First-principles data

HfZr2SiC4 in P3m1, (11-20) surface, 3.4 Å film by r²SCAN => electron affinity 2.60 eV
MoHfN in P3m1, neutral V<sub>Hf</sub> defect, 27-atom cell by GGA-PBEsol => density of states within about 0.4 eV of the Fermi level 0.483 states/eV per atom